- Ga₂PtNiLa (space group P4/nmm): r²SCAN states at Fermi level with spin-orbit coupling 0.56 per eV per atom
- AuRhGe₂ (space group R-3m): r²SCAN states at Fermi level with spin-orbit coupling 0.54 per eV per atom
- In₃Ir₂Zr₂Hf (space group Amm2): r²SCAN states at Fermi level with spin-orbit coupling 0.32 per eV per atom
- Al₂Ir₃La (space group P6/mmm): r²SCAN states at Fermi level with spin-orbit coupling 0.60 per eV per atom, cohesive energy with spin-orbit coupling 5.94 eV/atom
- Al₃Ru₂NiZr₂Hf (space group Amm2): r²SCAN states at Fermi level with spin-orbit coupling 0.60 per eV per atom, cohesive energy with spin-orbit coupling 5.66 eV/atom
- Bi₂AgSr (space group I4/mmm): r²SCAN+rVV10 states at Fermi level with spin-orbit coupling 0.39 per eV per atom
- In₃AuLa₄ (space group P4/mmm): r²SCAN states at Fermi level with spin-orbit coupling 0.85 per eV per atom
- Ca₃Tl₅Br₁₂ (space group P-62m): r²SCAN+rVV10 states at Fermi level with spin-orbit coupling 0.35 per eV per atom
- CaLaIr4Ga4 (space group P4/mmm): r²SCAN states at Fermi level with spin-orbit coupling 0.53 per eV per atom
- PuYAs₂ (space group R-3m): r²SCAN states at Fermi level with spin-orbit coupling 0.20 per eV per atom
- SnPdMg (space group P-62m): r²SCAN states at Fermi level with spin-orbit coupling 0.28 per eV per atom
- ZnAu₆Cr (space group P4/mmm): r²SCAN states at Fermi level with spin-orbit coupling 0.36 per eV per atom
- CoZnSb (space group Pnma): r²SCAN states at Fermi level with spin-orbit coupling 0.61 per eV per atom
- ZrCu₂TlF₈ (space group C2/m): r²SCAN+U states at Fermi level with spin-orbit coupling 0.39 per eV per atom
- ScFe2Pt9 (space group P4/mmm): r²SCAN states at Fermi level with spin-orbit coupling 0.67 per eV per atom, cohesive energy with spin-orbit coupling 5.51 eV/atom
- IrLa₄NSe₂ (space group P2/m): r²SCAN+rVV10 states at Fermi level with spin-orbit coupling 0.44 per eV per atom
- Pa₂MnSeS₄ (space group C2/m): r²SCAN states at Fermi level with spin-orbit coupling 0.14 per eV per atom
- CuNi₂Hf₃ (space group Cmmm): r²SCAN states at Fermi level with spin-orbit coupling 0.89 per eV per atom, cohesive energy with spin-orbit coupling 5.48 eV/atom
- AuPr₂P₃ (space group Pnma): r²SCAN states at Fermi level with spin-orbit coupling 0.09 per eV per atom
- Zn₂Pt₂Ta (space group Cmmm): r²SCAN states at Fermi level with spin-orbit coupling 0.34 per eV per atom, cohesive energy with spin-orbit coupling 4.64 eV/atom
- Ru₄TaTi₅ (space group P4/mmm): r²SCAN states at Fermi level with spin-orbit coupling 0.48 per eV per atom, cohesive energy with spin-orbit coupling 6.18 eV/atom
- CaPd3Sn2 (space group P6/mmm): r²SCAN states at Fermi level with spin-orbit coupling 0.47 per eV per atom
- antimony (space group I4₁/amd): r²SCAN+rVV10 states at Fermi level with spin-orbit coupling 0.49 per eV per atom
- Au4GeP10 (space group R3m): r²SCAN states at Fermi level with spin-orbit coupling 0.10 per eV per atom